compound & symmetry & system & method & result \\
\hline
In2Ga3AlAs6 & P1 & +2.4% biaxial strain in the (001) plane & PET-OMAD-S (machine-learned potential) & energy relative to the unstrained cell 11.03 meV/atom; mean in-plane stress, positive in tension 2.920 GPa \\
Si4 Ti3 W1 & Pmm2, #25 & -1% uniaxial strain along [001] & PBEsol & energy relative to the unstrained cell 0.329 meV/atom; uniaxial stress, positive in tension -0.979 GPa \\